[r²SCAN] åkermanite (dicalcium magnesium disilicate): net magnetic moment = 0.0 μB/atom
[r²SCAN] Zn2CdMgTe4 (I-42m, no. 121): net magnetic moment = 0.0 μB/atom
[r²SCAN] GaScO3 (P63/mmc, no. 194): net magnetic moment = 0.0 μB/atom
[r2SCAN+rVV10] Ga6CaTe10 (C2, no. 5): net magnetic moment = 0.0 μB/atom